Simulation summary

Calculations on an individual Sb atom on the (100) surface of Rh with transition-state theory on RPBE with r²SCAN+rVV10's prefactor (remark: the same calculation in r2SCAN+rVV10 missed its lab check on barriers; the prefactor is assumed, and may be tenfold off) yield a rate per path of exchange with a surface atom (25 °C) of 1.3e-12 s⁻¹, a rate per path of exchange with a surface atom (100 °C) of 1e-07 s⁻¹, a rate per path of exchange with a surface atom (250 °C) of 0.038 s⁻¹ and a rate per path of exchange with a surface atom (400 °C) of 46 s⁻¹.
With transition-state theory on RPBE with r²SCAN+rVV10's prefactor, we obtain for an individual Al adatom on Ag(111) at +3% (tensile) in-plane biaxial strain (remark: not checked against measurements; the prefactor is assumed, and may be tenfold off) a rate per path of exchange with a surface atom (25 °C) of 4.7e+08 s⁻¹, a rate per path of exchange with a surface atom (100 °C) of 2.7e+09 s⁻¹, a rate per path of exchange with a surface atom (250 °C) of 2e+10 s⁻¹ and a rate per path of exchange with a surface atom (400 °C) of 6e+10 s⁻¹.